rev-vdW-DF2 run on Al(N,N'-dimethylacetamidinate)(C2H5)2 on Al-terminated Ni2Al3(10-11), Me-amd: N,N'-dimethylacetamidinate finished: ΔZPE of adsorption = 0.04 eV, adsorbate net charge from Bader charge analysis = -1.69 e, adsorption-induced work function shift Δφ for a surface area of 1.93 nm² per adsorbate = -0.14 eV, ω_max of the adsorbate (harmonic) = 3000 cm^-1